Computed values

Formula  Space group  Theory  Volume [Å^3/atom]
γ-Ge<sub>3</sub>N<sub>4</sub>  Fd-3m, No. 227  PET-OMAD-S (machine-learned potential)  9.9